Calculated properties

DFT (PBEsol) predicts that wurtzite AlN with Si on 8.33% of the cation sites and C on 8.33% of the anion sites (stress-free, one quasi-random Al44Si4C4N44 cell, uniform polarization reversal through the layered hexagonal structure) (remark: the same calculation in r2SCAN+rVV10 missed its lab check; real films switch at far lower fields) has an intrinsic coercive field from max. dE/dP along the path, forward switching of 27.3 MV/cm and an Ec,int from the path's maximum slope, backward direction of 27.5 MV/cm. r2SCAN meta-GGA gives CoAl (Pm-3m) (under [111] uniaxial compressive stress) (remark: past the first instability in r2SCAN) a stored elastic energy at 18% strain in compression of 796.0 meV per atom, a stored elastic energy at 20% strain in compression of 1049.4 meV per atom, a stored elastic energy at 22% strain in compression of 1356.0 meV per atom, a stored elastic energy at 24% strain in compression of 1722.6 meV per atom, a stored elastic energy at 26% strain in compression of 2157.9 meV per atom and a stored elastic energy at 28% strain in compression of 2673.5 meV per atom. RPBE on r2SCAN geometries predicts that Ca diffusion by exchange with a vacancy in ZrSi2 (Cmcm) (replacing Si, paired with a vacancy on the Si sublattice, axis lengths c < a < b) (remark: the same calculation in r2SCAN missed its lab check) has a diffusion activation energy at constant vacancy concentration of 0.69 eV. r2SCAN meta-GGA predicts that a Zn atom (bonded to 4 O; 2.90 Å from the defect) at an O vacancy with one H 3.5 Å away (charge -1; as H on metal; the missing O was bonded to 1 In and 3 Zn; the metals nearest to the vacant site are Zn at 1.5 Å, Zn at 2.0 Å, Zn at 2.1 Å, In at 2.1 Å and In at 3.5 Å) in amorphous In-Zn oxide (In:Zn = 1:3) (remark: such values missed their lab check; a learned potential made the glass; it may ionize in a larger cell; metals trap two of the electrons, and in HSE06 such forms are almost never as stable as charge +1) has a ⁶⁷Zn NMR quadrupolar coupling parameter C_Q of 17.1 MHz and an electric-field-gradient (EFG) asymmetry η of 0.67. PBE0-D3(BJ)//ωB97X-D3(BJ) predicts that the vapor-phase conversion of RhCl3 and SiH(CH3)3 into RhHCl2 and SiCl(CH3)3 by exchange of ligands (remark: not checked against measurements; a ground state's spin is unsure) has a ΔH‡(298 K) relative to separated reactants on the singlet surface of -137.0 kJ/mol. transition-state theory on RPBE with r2SCAN+rVV10's prefactor gives a Zn monomer on Ta(100) (remark: the same calculation in r2SCAN+rVV10 missed its lab check on barriers) a k_hop per path along the easiest direction (T = 25 °C) of 280000 s⁻¹, a k_hop per path along the easiest direction (T = 100 °C) of 8.1e+06 s⁻¹, a k_hop per path along the easiest direction (T = 250 °C) of 3.8e+08 s⁻¹ and a k_hop per path along the easiest direction (T = 400 °C) of 3.2e+09 s⁻¹. r2SCAN meta-GGA predicts that an O atom (neighbours Zn at 1.89 Å (which has 3 O), Zn at 1.96 Å (4 O), Zn at 2.00 Å (4 O), Zn at 2.05 Å (4 O); 3.11 Å from the defect) at an O vacancy (charge 0; the missing O was bonded to 2 In and 2 Zn; nearest metals In at 1.5 Å, Zn at 1.9 Å, Zn at 2.4 Å, In at 2.5 Å and Zn at 2.9 Å) in amorphous In-Zn oxide (In:Zn = 1:2) (remark: not checked against measurements; a learned potential made the glass; includes a lasting rearrangement of the glass; with the core hole its sign may differ) has an O 1s XPS binding energy shift (initial-state approximation) referenced to the mean of all O sites in the defect-free film of 0.05 eV and an O 1s BE shift (initial state only, same atom, defective minus pristine) of 0.34 eV. HSE06 hybrid DFT predicts that a pair made of a Ca substitutional on Y and a Si substitutional on Y in cubic Y2O3 (charge -1, spin 1/2, on the Y site with 6 O at a mean 2.28 Å and the Y site with 6 O at a mean 2.28 Å, about C1 symmetry, nucleus: O with 4 Y at 2.22 to 2.37 Å, 2.37 Å from the atom with the most spin) (remark: this charge is never the stable one) has an isotropic part of the ¹⁷O hyperfine tensor of -17.1 MHz, a ¹⁷O dipolar hyperfine coupling T (A∥ = a_iso + 2T) of -3.08 MHz, an e²qQ/h for ¹⁷O of -0.92 MHz, an EFG asymmetry (Vxx − Vyy)/Vzz of 0.42, a Voronoi spin population of the atom of 0.060 electrons and a local s-channel spin population (PAW-sphere projection) of 0.002 electrons. DFT (PBEsol) predicts that vacancy-compensated Eu-doped Pca2₁ ZrO2, Eu on 6.25% of cation sites and vacancies on 1.56% of O sites (cell and ions relaxed to zero stress, single Zr30Eu2O63 SQS cell, single-domain state, 1 along the long axis, 3 along P measured from the fluorite phase) (remark: not checked against measurements) has a stiffness coefficient C11 of 341 GPa, a stiffness coefficient C22 of 366 GPa, a stiffness coefficient C33 of 369 GPa, a stiffness coefficient C23 of 131 GPa, a stiffness coefficient C13 of 117 GPa and a stiffness coefficient C12 of 144 GPa. HSE06 hybrid DFT gives a near-interface Si2O≡Si• center with added F in HfSiO4/Si(001) (distance from interface 1 0.7 Å, within Si, upper (001) face adjoining HfSiO4) (remark: one site in one model; shallow levels aren't counted; a lower structure may be missing) a Fermi-level-independent charge state within the band gap of Si of 0.00 e. HSE06 on r2SCAN geometries predicts that a Ga atom (bonded to 4 O; 3.80 Å from the defect) at an O vacancy with one H 3.4 Å away (charge +1; as H on metal; the missing O was bonded to 2 Ga and 1 Zn; the metals nearest to the vacant site are Ga at 1.7 Å, Ga at 2.0 Å, Zn at 2.1 Å, Ga at 3.3 Å and Zn at 3.4 Å) in amorphous Ga-Zn oxide (Ga:Zn = 2:1) (remark: such values missed their lab check; a learned potential made the glass) has a C_Q(⁷¹Ga) of 22.3 MHz. r2SCAN ΔSCF on r2SCAN+rVV10 geometries predicts that a C atom (bonded to H, 2 C and Ru, and to Si of the surface) of intact adsorbed (benzene)(1,3-cyclohexadiene)ruthenium on surface of dried amorphous SiO2, with exposed Si atoms under strain and 1.4 free OH per square nanometre (areal coverage of 0.69 per square nanometer) (remark: not checked against measurements; one small patch, and a learned potential made the glass; the surface is metastable, as it has a lower form) has a core-level C 1s binding-energy shift (relative to C bonded to H, 2 C and Ru in gaseous Ru(C6H6)(chd), 1.43, 1.52 and 2.16 Å from its heavy neighbours) of 1.92 eV, an initial-state part of the C 1s shift (relative to C bonded to H, 2 C and Ru in gaseous Ru(C6H6)(chd), 1.43, 1.52 and 2.16 Å from its heavy neighbours) of 2.39 eV and a final-state (screening) part of the C 1s shift (relative to C bonded to H, 2 C and Ru in gaseous Ru(C6H6)(chd), 1.43, 1.52 and 2.16 Å from its heavy neighbours) of -0.47 eV. r2SCAN ΔSCF on r2SCAN+rVV10 geometries gives a C atom (bonded to 2 H, C and S) of intact adsorbed BuSH on bare W(110) slab (areal coverage of 0.88 per square nanometer) (remark: not checked against measurements; at best metastable, as a reacted form is lower) a core-level C 1s binding-energy shift (relative to C bonded to 2 H, C and S in gaseous BuSH, after adding the adsorbate-free surface's work function) of -1.35 eV, an initial-state part of the C 1s shift (relative to C bonded to 2 H, C and S in gaseous BuSH, after adding the adsorbate-free surface's work function) of 1.43 eV and a final-state (screening) part of the C 1s shift (relative to C bonded to 2 H, C and S in gaseous BuSH, after adding the adsorbate-free surface's work function) of -2.78 eV. PBEsol ΔSCF on r2SCAN+rVV10 geometries gives a surface Hf atom (bonded to 5 O, and to C of the adsorbate; 1.6 Å below the adsorbate-free surface's top heavy atom) beside intact adsorbed C2H2 on hydroxylated monoclinic HfO2(-111) surface (2.3 terminal OH/nm², 2.3 bridging OH/nm²) (areal coverage of 0.76 per square nanometer) (remark: its lab check passed, but had no case like this; a bond of the surface opens; less sure for a transition metal in a compound) a ΔBE(Hf 4f7/2) vs. the substrate peak of -0.20 eV. LAK on r2SCAN geometries predicts that an O atom (bonded to 2 In, 1 Ga and 1 Zn; 3.03 Å from the defect) at an O vacancy holding two H (charge +2; as one H on metal and a hydroxyl; the missing O was bonded to 4 In; nearest metals In at 2.1 Å, In at 2.3 Å, In at 2.5 Å, In at 2.6 Å and Ga at 3.3 Å) in amorphous oxide with a metal composition of In:Ga:Zn = 4:1:1 (remark: such values missed their lab check; a learned potential made the glass; the sign means little, as η is near 1) has a C_Q (e²qQ/h) of ¹⁷O of -3.35 MHz. HSE06 on r2SCAN geometries predicts that an In atom (bonded to 5 O at 2.01 to 2.23 Å) in amorphous indium gallium oxide with an atomic In:Ga ratio of 1:5 (undefected host, quenched structure no. 5) (remark: such values missed their lab check, which had only other elements; a learned potential made the glass) has a ¹¹⁵In NQCC (C_Q) of -286 MHz. rev-vdW-DF2 gives the reaction Rh(EtCp)(cod)* → Rh(cyclo[C(CHCH3)CHCHCHCH])(cod)* + H* on Rh(111) precovered with 7.6 O per nm² (1.57 nm² cell, cod: 1,5-cyclooctadiene) (remark: this method missed its lab check on clean surfaces' barriers; the layer has a lower arrangement that the search missed; the layer rearranges into a higher form than its reference, and a lower one may exist; the search may have missed a lower arrangement of the layer; it binds differently on the clean surface) a difference in gas-referenced transition-state energy between the covered and clean surfaces (covered − clean) of 0.67 eV. optB86b-vdW on r2SCAN geometries predicts that Pt migration by the interstitial mechanism in Ta2AlC (P63/mmc) (remark: not checked against measurements) has a migration energy in the (001) plane of 0.58 eV, an upper bound on the barrier to 3D long-range migration, Em of 10.81 eV and a formation energy of the highest transition state for Pt migration, referenced to bulk Pt of 0.47 eV. ωB97M-V/C-PCM//B3LYP-D4 with no outer waters and a literature proton hydration energy gives the aqueous half-reaction [WO2Cl2(OH)2]²⁻ + e⁻ ⇌ [WO3Cl2]³⁻ + H2O (remark: the same calculation in ωB97M-V/SMD missed its lab check) an E°_red (vs. SHE) of -2.76 V. r2SCAN meta-GGA predicts that an O atom (bonded to 1 In, 2 Ga and 1 Zn; 2.51 Å from the defect) at an O vacancy with one H 3.5 Å away (charge -1; as H on metal; the missing O was bonded to 1 In and 2 Ga; the metals nearest to the vacant site are In at 1.5 Å, Ga at 1.7 Å, In at 2.6 Å, Ga at 2.9 Å and Ga at 3.2 Å) in amorphous oxide with a metal composition of In:Ga:Zn = 1:2:1 (remark: such values missed their lab check; a learned potential made the glass; metals trap two of the electrons, and in HSE06 such forms are almost never as stable as charge +1) has a C_Q (e²qQ/h) of ¹⁷O of 1.55 MHz and an electric-field-gradient (EFG) asymmetry η of 0.52. ωB97M-V/SMD//B3LYP-D4 gives the second intermediate in the aqueous cleavage of the Si-O bond of Si(OSiH3)3-OSiH3 (a cluster model of SiO2) by two HF (3 further explicit waters, etchant at 1 mol/L, its parts already together, associative path; at this point: adduct) a Si-O Wiberg bond order (bond to the leaving group) of 0.69, a q_IAO(central Si) of 1.91 e, an IAO partial charge of the leaving oxygen atom of -1.00 e and a bond order (Wiberg) of the new Si–F linkage of 0.49. DFT (PBEsol) predicts that an ordered alloy with Rh substituting for 1 of 16 Ru atoms in Ru (P6_3/mmc) (neutral Ru15Rh supercell, space group P-6m2, uniaxial tension along [0001], all other stress components relaxed) has a σ_true at 11.2% tensile strain of 43.6 GPa, a σ_true at 12.5% tensile strain of 42.9 GPa and a σ_true at 15% tensile strain of 42.2 GPa. r2SCAN meta-GGA gives an O atom (bonded to 4 In at 2.07 to 2.27 Å) in amorphous In-Zn oxide (In:Zn = 2:1) (defect-free, quenched sample 3) (remark: such values missed their lab check; a learned potential made the glass) a C_Q (e²qQ/h) of ¹⁷O of -2.46 MHz and an electric-field-gradient (EFG) asymmetry η of 0.67. HSE06 hybrid DFT predicts that a pair made of a C substitutional on N and a Ga substitutional on Al in wurtzite AlN (lowest formation energy configuration for each q) (remark: not checked against measurements) has a V_rel (q = 0) of 5.7 Å³, a slope of the defect formation energy versus biaxial strain in the (001) plane (tensile positive) for charge state 0 of -158 meV/%, a minimum ∂E_form/∂ε over orientations, uniaxial tension along [100] with lateral relaxation, charge state 0 of -62 meV/% and a rate of change of the formation energy with uniaxial-stress tensile strain along [100], q = 0, highest value over orientations of -52 meV/%. r2SCAN on HSE06 geometries predicts that Be on Ga's site next to Sn on Ga's site in beta-Ga2O3 (C2/m) (charge +1, spin 1/2, on the Ga site with 4 O at a mean 1.84 Å and the Ga site with 6 O at a mean 2.00 Å, about Cs symmetry, nucleus: O with 1 Be at 1.59 Å and 2 Ga at 1.83 to 1.94 Å, 2.68 Å from the atom with the most spin, mean of 2 alike) (remark: in a test radical the isotropic part was over 25% off the all-electron value) has an isotropic part of the ¹⁷O hyperfine tensor of -5.81 MHz and a ¹⁷O dipolar hyperfine coupling T (A∥ = a_iso + 2T) of -7.57 MHz. G0W0@ωB97X-D3(BJ)//ωB97X-D3(BJ) gives gaseous MnCp(CO)2(NH3) (name: amminedicarbonyl(cyclopentadienyl)manganese) (remark: not checked against measurements) an EB of occupied level 7 (numbered from the HOMO, degenerate levels grouped) of 13.0 eV, an EB of occupied level 8 (numbered from the HOMO, degenerate levels grouped) of 13.2 eV, an EB of occupied level 9 (numbered from the HOMO, degenerate levels grouped) of 13.8 eV, an EB of occupied level 10 (numbered from the HOMO, degenerate levels grouped) of 13.8 eV, an EB of occupied level 11 (numbered from the HOMO, degenerate levels grouped) of 14.4 eV and an EB of occupied level 12 (numbered from the HOMO, degenerate levels grouped) of 14.6 eV. HSE06 hybrid DFT gives a pair made of antisite C on the Si sublattice and a Cl substitutional on C in 4H-SiC (P6_3mc) (4H polytype, charge +2, spin 1/2, on the hexagonal site of Si and the quasi-cubic site of C, about Cs symmetry, nucleus: Si with 4 C at 1.90 to 1.98 Å, 3.2 Å from the atom with the most spin) (remark: the isotropic part lacks core polarization) a weakest principal silicon-29 hyperfine coupling of -110 MHz, a ²⁹Si principal hyperfine coupling constant (intermediate in magnitude) of -110 MHz and a ²⁹Si A-tensor eigenvalue of greatest magnitude of -128 MHz. r2SCAN meta-GGA predicts that an O atom (bonded to 2 Ga and 2 Zn; 3.55 Å from the defect) at interstitial H (charge -1; as a hydroxyl; nearest metals Ga at 2.3 Å, Zn at 2.3 Å, Zn at 2.6 Å, Zn at 2.7 Å and Zn at 2.8 Å) in amorphous oxide with a metal composition of In:Ga:Zn = 1:3:6 (remark: such values missed their lab check; a learned potential made the glass; metals trap two of the electrons, and in HSE06 such forms are almost never as stable as charge +1) has a C_Q (e²qQ/h) of ¹⁷O of -2.11 MHz and an electric-field-gradient (EFG) asymmetry η of 0.49. a mean-field microkinetic model on rev-vdW-DF2 (worse than guessing on published processes) predicts that thermal atomic layer deposition of TiSi2 on the Si-terminated C49-TiSi2(021) surface, indexed with a < c < b, from TiBr4, followed by Si2Cl6 and then H2 (doses: 10 Pa for 2 s then 100 Pa for 10 s then 100 Pa for 10 s, with 5 s purges) (remark: this model missed its lab check; no growth of TiSi2; that may be false, as this functional puts deposition too far uphill) has a net number of Si atoms deposited per unit area per cycle at 400 °C of 0.00 atoms/nm² and a net number of Ti atoms deposited per unit area per cycle at 400 °C of 0.00 atoms/nm². HSE06 (relaxed in HSE06) + transition-state theory with r2SCAN prefactors gives interstitial F in amorphous Ga-Zn oxide (Ga:Zn = 1:1) (mean over sites) (remark: a learned potential made the glass; not checked against measurements; a lower hop is often missed; one hop doesn't show how mobile it is) a log10(rate/s⁻¹) of the lowest-barrier F hop to a new site, q = -1, T = 100 °C of -1.1, a log10(rate/s⁻¹) of the lowest-barrier F hop to a new site, q = -1, T = 250 °C of 2.9 and a log10(rate/s⁻¹) of the lowest-barrier F hop to a new site, q = -1, T = 400 °C of 5.2. r2SCAN+rVV10 gives SiH2Cl2 adsorption complex on hydroxylated α-Al2O3(0001) (5.1 terminal OH/nm², 5.1 bridging OH/nm²) (coverage 0.73 per nm², reacted: split into SiOH3Cl (with OH from the surface, unbound) and Cl (on Al), 1 Si-Cl bond opened) (remark: not checked against measurements; other products may be lower) an adsorption energy with surface reaction, referenced to the gas-phase molecule (exothermic negative) of -1.27 eV. r2SCAN on HSE06 geometries gives Pt on Zr's site in monoclinic ZrO2 (P21/c) (charge -3, spin 1/2, about C1 symmetry, nucleus: Zr with 7 O at 2.08 to 2.31 Å and 1 Pt at 2.79 Å, 2.79 Å from the atom with the most spin) (remark: hardly checked against measurements for such a metal; this charge is never the stable one; the isotropic part lacks core polarization; in a test radical the isotropic part was over 25% off the all-electron value) a b(⁹¹Zr) (axial hf coupling, A∥ = a + 2b) of -0.48 MHz.